formula & space group & case & functional & remark & electron affinity χ [eV] & experimental value \\
\hline
InGaSe$_2$ & Cm & freestanding sheet, 3-layer slab & DFT (LDA) & doubtful & 4.30 & - \\
(110) InSb-I surface & - & 4.6 Å slab & hybrid DFT (HSE06) & - & 3.38 & electron affinity = 4.59 eV (single crystal, (110) face, photoelectric threshold minus gap) \\
CdI2-type HfSe$_2$ & - & freestanding sheet, 4-layer slab & PBE+D3(BJ) & - & 5.09 & - \\
In4GaAs4Sb & R3m & (11-20) surface, 8.6 Å film & LAK & - & 3.76 & - \\
(10-10) Cu$_2$InAlO$_4$ surface & P-3m1 & 13.3 Å slab & HSEsol & - & 4.03 & - \\
Ge2SSe & P21/m & sheet, 1 layer & DFT (r2SCAN) & - & 3.26 & - \\
(11-20) Ga$_2$AlP$_3$ surface & P3m1 & 7.7 Å slab & HSE06@PBE & - & 4.00 & - \\
NaI & Fm-3m & (110) surface, 6.8 Å film & DFT (r2SCAN) & - & 2.02 & NaI (Fm-3m): electron affinity = 1.5 eV \\
(0001) ilmenite-type LiNbO$_3$ surface & R-3 & 18.9 Å slab & DFT-PBEsol & - & 2.76 & LiNbO3 (R3c): electron affinity = 1.5 eV \\
(11-20) SiGe surface & R-3m & H-terminated 7.9 Å slab & DFT-PBEsol & - & 3.55 & - \\
(100) Ga$_5$P$_2$As$_2$Sb surface & I-4m2 & 4.0 Å slab & DFT-PBEsol & - & 3.88 & - \\
HfSSe & Cm & sheet, 2 layers & r2SCAN+D3(BJ) & - & 4.99 & - \\
wurtzite MgSe & P63mc & (11-20) surface, 10.6 Å film & PBE+D3(BJ) & - & 3.33 & - \\
(001) β-InGaO$_3$ surface & - & 11.8 Å slab & DFT-PBE & - & 5.97 & - \\
CuAlTe2 & I-42d & (110) surface, 8.6 Å film & DFT-PBE & - & 4.03 & - \\
(11-20) A-type La$_2$O$_3$ surface & - & 3.9 Å slab & DFT-PBEsol & - & 1.32 & La2O3 (P-3m1): electron affinity = 1.9 eV \\
(11-20) YAlO$_3$ surface & R-3c & 8.0 Å slab & DFT-PBE & - & 2.50 & - \\
BiSbSeTe$_2$ & R3m & freestanding sheet, 3-layer slab & optB88-vdW & doubtful & 4.37 & - \\
AlAs & - & (110)-oriented film, approx. thickness 8 Å, P instead of the outermost As & rVV10 & - & 4.39 & - \\
(001) Si-I surface & - & H-terminated 9.6 Å slab & DFT (LDA) & - & 4.02 & - \\
(11-20) Si$_2$GeSn surface & P3m1 & H-terminated 8.1 Å slab & DFT-PBEsol & - & 3.42 & - \\
(11-20) MgZnO$_2$ surface & R3m & 4.9 Å slab & DFT-PBE & - & 3.44 & - \\
(111) vacancy-ordered double perovskite Rb$_2$SnBr$_6$ surface & - & 19.1 Å slab & hybrid DFT (HSE06) & - & 4.79 & - \\
CdI2-type MgI$_2$ & P-3m1 & freestanding sheet, 3-layer slab & r2SCAN+D3(BJ) & - & 2.49 & - \\
1T-SnS$_2$ & - & freestanding sheet, number of layers: 1 & B3LYP & - & 4.74 & SnS2 (P-3m1): electron affinity = 4.16 eV (single crystal, 300 K, slight surface contamination, possible band bending, XPS and IPES) \\
β-HfNI & - & freestanding sheet, number of layers: 1 & DFT (r2SCAN) & - & 4.02 & - \\
MnPtSeS$_3$ & - & freestanding sheet & DFT (r2SCAN) & doubtful & 5.52 & - \\
(100) AlB$_2$N$_3$ surface & Imm2 & 5.5 Å slab & DFT (LDA) & - & 3.51 & - \\
(010) Y$_2$ScInN$_4$ surface & Cm & 8.4 Å slab & DFT-PBE & - & 2.64 & - \\
SnSb2Te4 & R-3m & sheet, 2 layers & rev-vdW-DF2 & - & 4.50 & - \\
(11-20) InGaPAs surface & P3m1 & 6.1 Å slab & PBE+D4 & - & 4.47 & - \\
(111) SnF$_2$ surface & Fm-3m & 10.0 Å slab & HSE06@PBE & - & 2.33 & - \\